Computed values

| compound | space group | case | method | remark | result |
|---|---|---|---|---|---|
| InBi | P-6m2 | Ge substituting for In, 1 in 18 | hybrid DFT (HSE06) | doubtful: the cells may differ in a second way, such as a distortion that only some of them made, so their differences needn't come from the stated change | density of states within about 0.4 eV of the Fermi level 0.445 states/eV per atom |
| tetragonal La3Si2C2 | I4/mmm | (100) facet, film thickness 9.5 Å | DFT (r2SCAN) | - | mean distance to the nearest neighbour 2.205 Å; distance between the film's outermost nuclei 7.667 Å; shortest distance between two atoms 1.730 Å |
| tetragonal LiPdH | P4/mmm | neutral vacant H site, supercell of 48 atoms | DFT (r2SCAN) | - | density of states within about 0.4 eV of the Fermi level 0.131 states/eV per atom |
| trigonal TaNbCN | P3m1 | neutral vacant C site (site 3 of 3), vs. pure elements, 48 atoms/cell | rev-vdW-DF2 | doubtful: it includes the strain energy of another functional's geometry | defect formation energy 1.34 eV |
| In3Ga2P5 | Imm2 | - | r2SCAN+D3(BJ)-ATM | - | hole mass (harmonic mean over directions) 0.210 m_e |
| trigonal NaBaGaF6 | P312 | neutral interstitial H atom, supercell of 27 atoms | DFT (PBEsol) | doubtful: two programs disagree under PBEsol | largest spin moment on one atom 0.812 μB |
| monoclinic Mn2Zr3S8 | C2/m | - | PET-OMat-S (machine-learned potential) | - | shear modulus (Hill average) 23.89 GPa; Young's modulus (Hill average) 62.30 GPa; Poisson's ratio (Hill average) 0.304; longitudinal speed of sound in a polycrystal 4.747 km/s; transverse speed of sound in a polycrystal 2.520 km/s; elastic Debye temperature 300.4 K |
| monoclinic Ac4CoCl5 | C2/m | neutral vacant Ac site (6-fold site), supercell of 30 atoms | DFT (PBEsol) | - | density of states within about 0.4 eV of the Fermi level 0.453 states/eV per atom |